r2SCAN gives Cu2ZrGeO6 (space group P1) a magnetic moment per atom of 0.00 μB per atom.
HSE06 gives BiNbReO6 (space group Pc) a magnetic moment per atom of 0.00 μB per atom.
r2SCAN+rVV10 predicts that monoclinic Cu5BO3Se (space group P21/c) has a magnetic moment per atom of 0.00 μB per atom.
r2SCAN gives orthorhombic PdBaO2 (space group Pnma) a magnetic moment per atom of 0.00 μB per atom.
r2SCAN predicts that cubic Mn (elemental manganese) (space group I-43m) has a magnetic moment per atom of 0.37 μB per atom.
r2SCAN predicts that SrMgFe2 (space group Immm) (remark: the magnetic order is undecided) has a magnetic moment per atom of 1.35 μB per atom.
r2SCAN+rVV10 gives monoclinic RuNbCrSe6 (space group Cm) (remark: the magnetic order is undecided) a magnetic moment per atom of 0.00 μB per atom.
r2SCAN predicts that La3AgO5 (space group R3m) has a magnetic moment per atom of 0.00 μB per atom.